First-principles data

We ran r2SCAN on Fe$_{2}$Si (iron silicide) in #189 and found that its density of electronic states g(E) within roughly 0.2 eV on either side of the Fermi level is 0.392 states/eV per atom, its DOS spin polarization near E$_{F}$ is -66.34 % and its highest spin magnetic moment among all atomic sites is 2.580 μB.
We ran r2SCAN on a (100) film of ZrAuCu (about 8 Å thick, with Ag for the outermost Au) and found that its density of electronic states g(E) within roughly 0.2 eV on either side of the Fermi level is 0.620 states/eV per atom.